Q: What does vdW-DF3-opt2 give for C8H19AlCl2N2 (#4) (remark: doubtful: it includes the strain energy of another functional's geometry)?
A: The E_f is -0.32 eV per atom.

Task: estimate the MACE-MPA-0 (machine-learned potential) result for lead copper oxide (PbCu2O3) (#59) (remark: doubtful: it relaxed to a cell whose proportions differ from the given one's by over 8%).
Answer: E_f -0.83 eV per atom

Task: estimate the HSE06 result for Li8ZrSnO8 (Amm2).
Answer: E_f -2.23 eV per atom

Task: estimate the HSE06 result for gold indium selenide (AuInSe2) (#166).
Answer: E_f -0.42 eV per atom

Task: estimate the r²SCAN result for intermetallic CaMg6Lu (#187).
Answer: E_f -0.03 eV per atom

Q: What does PBEsol give for intermetallic TaW8 (#139)?
A: The E_f is -0.05 eV per atom.

Task: estimate the PBEsol result for BaScB2O6 (R-3).
Answer: E_f -2.79 eV per atom

Task: estimate the rSCAN result for intermetallic IrAgCu2Al4 (#156) (remark: doubtful: it includes the strain energy of another functional's geometry).
Answer: E_f -0.39 eV per atom

Q: What does HSE06 give for indium copper sulfide (InCuS) (#166) (remark: doubtful: it includes the strain energy of another functional's geometry)?
A: The E_f is -0.10 eV per atom.

Q: What does r²SCAN give for scandium silver tin sulfide (ScAgSnS4) (#74)?
A: The E_f is -1.07 eV per atom.

Q: What does r²SCAN give for GaAlB2P4 (P3m1)?
A: The E_f is -0.27 eV per atom.

Task: estimate the LDA result for intermetallic La2Zn5Ga3 (#115) (remark: doubtful: it includes the strain energy of another functional's geometry).
Answer: E_f -0.45 eV per atom

Task: estimate the rVV10 result for CClSb (#107).
Answer: E_f 1.03 eV per atom

Q: What does r²SCAN give for intermetallic NbW2Pt2Al4 (#21)?
A: The E_f is -0.21 eV per atom.

Task: estimate the LDA result for Cu4STe3 (P4mm) (remark: doubtful: it includes the strain energy of another functional's geometry).
Answer: E_f -0.09 eV per atom

Q: What does PBEsol give for intermetallic HfMnRhNi (#111)?
A: The E_f is -0.38 eV per atom.

Q: What does rVV10 give for ordered MoReS3.5Te0.5 (#6)?
A: The E_f is -0.57 eV per atom.

Task: estimate the r²SCAN result for intermetallic HfPd2Cu (#139).
Answer: E_f -0.66 eV per atom

Task: estimate the r²SCAN result for intermetallic AgScPt2Ga2 (#164).
Answer: E_f -0.78 eV per atom

Q: What does optB88-vdW give for platinum cadmium silicide (Pt5CdSi) (#123)?
A: The E_f is -0.37 eV per atom.

Task: estimate the LDA result for cadmium zinc tin selenide (CdZnSnSe4) (#82) (remark: doubtful: it includes the strain energy of another functional's geometry).
Answer: E_f -0.44 eV per atom

Task: estimate the PBE result for V5B2C2 (#194).
Answer: E_f -0.30 eV per atom

Q: What does r²SCAN give for intermetallic Mo4Ag (#87)?
A: The E_f is 0.39 eV per atom.

Q: What does r²SCAN give for lutetium silver silicide (LuAgSi) (#189)?
A: The E_f is -0.60 eV per atom.

Task: estimate the MS1 result for Ti3S3Se2Te (#156) (remark: doubtful: it includes the strain energy of another functional's geometry).
Answer: E_f -1.21 eV per atom

Task: estimate the PBEsol result for molybdenum aluminum carbide (Mo6Al2C) (#139).
Answer: E_f -0.02 eV per atom

Q: What does AM05 give for intermetallic Zr2Au4Zn3 (#12) (remark: doubtful: it includes the strain energy of another functional's geometry)?
A: The E_f is -0.37 eV per atom.

Q: What does MACE-MPA-0 (machine-learned potential) give for copper gallium sulfide (Cu3GaS6) (#65)?
A: The E_f is -0.08 eV per atom.

Task: estimate the HSE06+D3(BJ) result for HfZrVSe6 (R3) (remark: doubtful: it includes the strain energy of another functional's geometry).
Answer: E_f -1.23 eV per atom

As measured, Mg2SiO4 (olivine, Pnma) has a formation enthalpy of -2170.4 kJ/mol (298.15 K).
Task: estimate the PBEsol result for Mg2SiO4 (P-3m1).
Answer: E_f -2.87 eV per atom

Q: What does PBEsol give for Y6NbSe12 (R-3)?
A: The E_f is -1.53 eV per atom.

Q: What does HSE06 give for ordered Mg0.2Hg0.4Zn0.4Te (#21)?
A: The E_f is -0.55 eV per atom.